| Crystal | Case | Functional | Remark | out-of-plane IR intensity per cell [km/mol] |
|---|---|---|---|---|
| clean Si(001)-(2×1) surface | band of the wag of NH2 bonded to Si (one mode per cell) at the reacting site after the step NH3(g) → NH2* + H* (at the two atoms of one dimer (bare Si and bare Si)), 2.4 nm² cell | r2SCAN+rVV10 | not checked against measurements; this method's intensities are noisy on Si and Ge, and weak ones by twofold or more; the product may have lower forms | 0.1 |